Simulation summary

Calculations on the MgRhCuSn (110) surface [F-43m] (d_slab = 8.9 Å) with DFT (r2SCAN) yield a surface energy σ of 0.96 J m⁻². Calculations on the (110) surface of In4SnTe5 [I4/mmm] (12.4 Å film) with DFT (PBEsol) yield a surface energy σ of 0.23 J m⁻². Calculations on the (101) surface of BaGd2PdO5 [P4/mbm] (8.7 Å film) with DFT (PBEsol) yield a surface energy σ of 1.26 J m⁻². With SOGGA, we obtain for the LaNiSnSi (001) surface [Cmcm] (d_slab = 4.3 Å) (remark: doubtful: it includes the strain energy of another functional's geometry) a surface energy σ of 1.40 J m⁻². Calculations on the Au2Al (010) surface [Cmc2_1] (d_slab = 17.7 Å) with HISS (remark: doubtful: it includes the strain energy of another functional's geometry) yield a surface energy σ of 1.27 J m⁻². Calculations on the (10-10) surface of AgMnSe2 [P-3m1] (9.8 Å film) with hybrid DFT (HSE06) (remark: doubtful: it includes the strain energy of another functional's geometry) yield a surface energy σ of 0.28 J m⁻². With mBEEF, we obtain for the RhPdAs (10-10) surface [P-62m] (d_slab = 16.7 Å) (remark: doubtful: it includes the strain energy of another functional's geometry) a surface energy σ of 1.34 J m⁻². Calculations on the (10-10) surface of NaLuO2 [R-3m] (4.8 Å film) with r2SCAN+rVV10 yield a surface energy σ of 2.21 J m⁻². With DFT (PBEsol), we obtain for the (100) surface of FePt3 [I4/mmm] (3.9 Å film) a surface energy σ of 2.31 J m⁻². With hybrid DFT (HSE06), we obtain for the HfTi2AlN (110) surface [Cmcm] (d_slab = 6.0 Å) (remark: doubtful: it includes the strain energy of another functional's geometry) a surface energy σ of 2.46 J m⁻². With DFT (PBEsol), we obtain for the ordered PbS0.5Se0.5 (101) surface [I4_1/amd] (d_slab = 10.7 Å) a surface energy σ of 0.32 J m⁻². With MACE-MPA-0 (machine-learned potential), we obtain for the CoAu3Al6 (11-20) surface [P3m1] (d_slab = 6.3 Å) a surface energy σ of 1.05 J m⁻². Calculations on the (0001) surface of CoNi2Al2 [R-3m] (9.7 Å film) with EAM (force field) yield a surface energy σ of 1.53 J m⁻². With DFT (r2SCAN), we obtain for the ordered InP0.4As0.2Sb0.4 (100) surface [Imm2] (d_slab = 8.7 Å) a surface energy σ of 0.52 J m⁻². With HISS, we obtain for the (101) surface of Sc3PdGa2 [P4/mmm] (12.6 Å film) (remark: doubtful: it includes the strain energy of another functional's geometry) a surface energy σ of 1.60 J m⁻². Calculations on the LuCuIn (10-10) surface [P-62m] (d_slab = 18.9 Å) with MACE-MPA-0 (machine-learned potential) yield a surface energy σ of 1.13 J m⁻².